Simulation summary

Within GFN1-xTB (tight binding), In4Ga3AlN8 (space group P3m1) is found to have a lowest optical phonon frequency at Γ (imaginary shown as negative) of 30.74 cm^-1.
Within r2SCAN meta-GGA, NiAs-type NiBi (uniaxially strained by +2% along [0001]) is found to have a volume per atom of 19.3 Å^3/atom.